Calculated properties

LAK with a full core hole on r2SCAN geometries run on amorphous InGaZnO4 of low density (5.24 g/cm³), O atom (neighbours Ga at 1.81 Å (which has 4 O), Zn at 1.90 Å (4 O), Zn at 1.95 Å (4 O)), defect-free, quenched sample 6, 1 eV broadening, energy scale calibrated to ZnO's measured peak (remark: not checked against measurements; a learned potential made the glass) finished: O K-edge absorption intensity at the top of peak 1 of 3 (as a cross section) = 1.00 Mb, X-ray absorption cross-section σ at the 2nd of 3 O K-edge peaks = 0.60 Mb, O K-edge XANES intensity at the top of peak 3 of 3 (as a cross section) = 0.51 Mb
r2SCAN with half a core hole run on amorphous In-Zn oxide (In:Zn = 1:2), O atom (neighbours Zn at 1.93 Å (which has 4 O), Zn at 2.01 Å (5 O), Zn at 2.10 Å (4 O), In at 2.14 Å (5 O); 2.03 Å from the defect) at an O vacancy (charge +2; the missing O was bonded to 2 In and 2 Zn; nearest metals In at 2.4 Å, In at 2.4 Å, Zn at 2.5 Å, Zn at 2.5 Å and Zn at 2.8 Å), 1 eV broadening, energy scale calibrated to ZnO's measured peak (remark: not checked against measurements; a learned potential made the glass; includes a lasting rearrangement of the glass) finished: O K-edge absorption intensity at the top of peak 1 of 2 (as a cross section) = 1.05 Mb, X-ray absorption cross-section σ at the 2nd of 2 O K-edge peaks = 1.17 Mb
r2SCAN with a full core hole run on amorphous In-Ga-Zn oxide (In:Ga:Zn = 4:1:1), O atom (of a hydroxyl; neighbours In at 2.09 Å (which has 6 O), In at 2.19 Å (5 O); H at 0.976 Å; 0.98 Å from the defect) at interstitial H (charge +1; as a hydroxyl; nearest metals Zn at 2.5 Å, In at 2.6 Å, In at 2.6 Å, In at 3.3 Å and Zn at 3.4 Å), 1 eV broadening, energy scale calibrated to ZnO's measured peak (remark: not checked against measurements; a learned potential made the glass) finished: O K-edge absorption intensity at the top of peak 1 of 2 (as a cross section) = 1.17 Mb, X-ray absorption cross-section σ at the 2nd of 2 O K-edge peaks = 1.10 Mb
r2SCAN with a full core hole run on amorphous In-Ga-Zn oxide (In:Ga:Zn = 1:3:6), O atom (neighbours Zn at 1.89 Å (which has 3 O), Zn at 1.99 Å (5 O), Zn at 2.00 Å (4 O), In at 2.23 Å (5 O)), defect-free, quenched sample 5, 1 eV broadening, energy scale calibrated to ZnO's measured peak (remark: not checked against measurements; a learned potential made the glass) finished: O K-edge absorption intensity at the top of peak 1 of 3 (as a cross section) = 0.77 Mb, X-ray absorption cross-section σ at the 2nd of 3 O K-edge peaks = 0.94 Mb, O K-edge XANES intensity at the top of peak 3 of 3 (as a cross section) = 0.83 Mb
r2SCAN with a full core hole run on amorphous mixed oxide of indium, gallium and zinc in the atomic proportions 3:1:1, O atom (neighbours Ga at 1.89 Å (which has 4 O), Zn at 2.03 Å (4 O), In at 2.23 Å (5 O), In at 2.39 Å (6 O)), sample 5, generated by quenching, no defect introduced, smeared by 1 eV, energy axis anchored to the peak position measured for ZnO (remark: not checked against measurements; a learned potential made the glass) finished: O K-edge absorption intensity at the top of peak 1 of 3 (as a cross section) = 0.92 Mb, X-ray absorption cross-section σ at the 2nd of 3 O K-edge peaks = 0.93 Mb, O K-edge XANES intensity at the top of peak 3 of 3 (as a cross section) = 0.82 Mb
r2SCAN with half a core hole run on amorphous mixed oxide of indium, gallium and zinc in the atomic proportions 2:3:1, O atom (neighbours Ga at 1.83 Å (which has 4 O), Ga at 1.86 Å (5 O), Zn at 2.24 Å (4 O)), sample 2, generated by quenching, no defect introduced, smeared by 1 eV, energy axis anchored to the peak position measured for ZnO (remark: not checked against measurements; a learned potential made the glass) finished: O K-edge absorption intensity at the top of peak 1 of 2 (as a cross section) = 1.05 Mb, X-ray absorption cross-section σ at the 2nd of 2 O K-edge peaks = 1.24 Mb
r2SCAN with half a core hole run on amorphous Ga2O3, O atom (neighbours Ga at 1.90 Å (which has 4 O), Ga at 1.94 Å (4 O), Ga at 1.98 Å (5 O); 1.47 Å from the defect) at an O vacancy (charge +2; the missing O was bonded to 4 Ga; nearest metals Ga at 2.1 Å, Ga at 2.1 Å, Ga at 2.3 Å, Ga at 2.4 Å and Ga at 3.1 Å), 1 eV broadening, energy scale calibrated to ZnO's measured peak (remark: not checked against measurements; a learned potential made the glass) finished: O K-edge absorption intensity at the top of peak 1 of 3 (as a cross section) = 1.44 Mb, X-ray absorption cross-section σ at the 2nd of 3 O K-edge peaks = 0.70 Mb, O K-edge XANES intensity at the top of peak 3 of 3 (as a cross section) = 0.82 Mb
LAK with a full core hole on r2SCAN geometries run on non-crystalline In-Zn oxide of metal composition In:Zn = 1:1, O atom (of a hydroxyl; neighbours Zn at 2.03 Å (which has 5 O), In at 2.27 Å (6 O), In at 2.36 Å (5 O); H at 0.984 Å; 0.98 Å from the defect) at interstitial H (charge +1; as a hydroxyl; nearest metals Zn at 2.5 Å, Zn at 2.6 Å, Zn at 2.6 Å, In at 2.6 Å and In at 2.8 Å), 1 eV broadening, energies calibrated against the measured ZnO peak (remark: not checked against measurements; a learned potential made the glass) finished: O K-edge absorption intensity at the top of peak 1 of 4 (as a cross section) = 0.89 Mb, X-ray absorption cross-section σ at the 2nd of 4 O K-edge peaks = 0.97 Mb, O K-edge XANES intensity at the top of peak 3 of 4 (as a cross section) = 1.06 Mb, σ_peak (O K-edge, peak 4 of 4) = 0.41 Mb
r2SCAN with half a core hole run on non-crystalline In-Ga oxide of metal composition In:Ga = 1:2, O atom (neighbours Ga at 1.86 Å (which has 4 O), In at 2.09 Å (5 O), Ga at 2.12 Å (5 O), In at 2.26 Å (6 O)), sample 4, generated by quenching, no defect introduced, smeared by 1 eV, energy axis anchored to the peak position measured for ZnO (remark: not checked against measurements; a learned potential made the glass) finished: O K-edge absorption intensity at the top of peak 1 of 4 (as a cross section) = 1.02 Mb, X-ray absorption cross-section σ at the 2nd of 4 O K-edge peaks = 1.05 Mb, O K-edge XANES intensity at the top of peak 3 of 4 (as a cross section) = 0.46 Mb, σ_peak (O K-edge, peak 4 of 4) = 0.43 Mb
r2SCAN with half a core hole run on amorphous Ga-Zn oxide (Ga:Zn = 1:1), O atom (neighbours Ga at 1.83 Å (which has 4 O), Zn at 1.94 Å (4 O), Zn at 1.99 Å (4 O)), defect-free, quenched sample 7, 1 eV broadening, energy scale calibrated to ZnO's measured peak (remark: not checked against measurements; a learned potential made the glass) finished: O K-edge absorption intensity at the top of peak 1 of 3 (as a cross section) = 1.12 Mb, X-ray absorption cross-section σ at the 2nd of 3 O K-edge peaks = 1.16 Mb, O K-edge XANES intensity at the top of peak 3 of 3 (as a cross section) = 0.65 Mb
r2SCAN with a full core hole run on amorphous In-Ga oxide (In:Ga = 2:1), O atom (neighbours In at 2.07 Å (which has 7 O), In at 2.20 Å (6 O), In at 2.22 Å (6 O), In at 2.44 Å (6 O)), defect-free, quenched sample 8, 1 eV broadening, energy scale calibrated to ZnO's measured peak (remark: not checked against measurements; a learned potential made the glass) finished: O K-edge absorption intensity at the top of peak 1 of 3 (as a cross section) = 0.92 Mb, X-ray absorption cross-section σ at the 2nd of 3 O K-edge peaks = 0.74 Mb, O K-edge XANES intensity at the top of peak 3 of 3 (as a cross section) = 0.81 Mb
r2SCAN with a full core hole run on non-crystalline Ga-Zn oxide of metal composition Ga:Zn = 2:1, O atom (neighbours Ga at 1.80 Å (which has 4 O), Zn at 1.92 Å (4 O), Zn at 1.93 Å (5 O)), sample 2, generated by quenching, no defect introduced, smeared by 1 eV, energy axis anchored to the peak position measured for ZnO (remark: not checked against measurements; a learned potential made the glass) finished: O K-edge absorption intensity at the top of peak 1 of 2 (as a cross section) = 1.00 Mb, X-ray absorption cross-section σ at the 2nd of 2 O K-edge peaks = 0.37 Mb
r2SCAN with a full core hole run on amorphous In-Ga-Zn oxide (In:Ga:Zn = 1:4:1), O atom (neighbours Ga at 1.85 Å (which has 4 O), Ga at 1.91 Å (5 O), Ga at 2.05 Å (5 O); 2.34 Å from the defect) at an O vacancy (charge +2; the missing O was bonded to 1 In and 2 Ga; nearest metals Ga at 2.1 Å, Ga at 2.3 Å, Ga at 2.5 Å, In at 2.9 Å and Ga at 2.9 Å), 1 eV broadening, energy scale calibrated to ZnO's measured peak (remark: not checked against measurements; a learned potential made the glass) finished: O K-edge absorption intensity at the top of peak 1 of 3 (as a cross section) = 1.18 Mb, X-ray absorption cross-section σ at the 2nd of 3 O K-edge peaks = 0.76 Mb, O K-edge XANES intensity at the top of peak 3 of 3 (as a cross section) = 0.75 Mb
LAK with a full core hole on r2SCAN geometries run on non-crystalline In-Ga oxide of metal composition In:Ga = 3:1, O atom (neighbours Ga at 1.85 Å (which has 5 O), In at 2.11 Å (6 O), In at 2.21 Å (7 O), In at 2.26 Å (5 O)), sample 8, generated by quenching, no defect introduced, smeared by 1 eV, energy axis anchored to the peak position measured for ZnO (remark: not checked against measurements; a learned potential made the glass) finished: O K-edge absorption intensity at the top of peak 1 of 3 (as a cross section) = 1.12 Mb, X-ray absorption cross-section σ at the 2nd of 3 O K-edge peaks = 0.84 Mb, O K-edge XANES intensity at the top of peak 3 of 3 (as a cross section) = 0.63 Mb
r2SCAN with a full core hole run on amorphous mixed oxide of indium, gallium and zinc in the atomic proportions 1:3:2, O atom (neighbours Ga at 1.86 Å (which has 4 O), Zn at 1.95 Å (4 O), Zn at 1.97 Å (4 O), In at 2.32 Å (6 O)), sample 7, generated by quenching, no defect introduced, smeared by 1 eV, energy axis anchored to the peak position measured for ZnO (remark: not checked against measurements; a learned potential made the glass) finished: O K-edge absorption intensity at the top of peak 1 of 3 (as a cross section) = 1.38 Mb, X-ray absorption cross-section σ at the 2nd of 3 O K-edge peaks = 0.95 Mb, O K-edge XANES intensity at the top of peak 3 of 3 (as a cross section) = 0.44 Mb
LAK with a full core hole on r2SCAN geometries run on non-crystalline In-Zn oxide of metal composition In:Zn = 1:5, O atom (neighbours Zn at 1.99 Å (which has 4 O), Zn at 2.02 Å (4 O), Zn at 2.05 Å (4 O), Zn at 2.20 Å (4 O)), sample 5, generated by quenching, no defect introduced, smeared by 1 eV, energy axis anchored to the peak position measured for ZnO (remark: not checked against measurements; a learned potential made the glass) finished: O K-edge absorption intensity at the top of peak 1 of 3 (as a cross section) = 1.03 Mb, X-ray absorption cross-section σ at the 2nd of 3 O K-edge peaks = 1.05 Mb, O K-edge XANES intensity at the top of peak 3 of 3 (as a cross section) = 0.45 Mb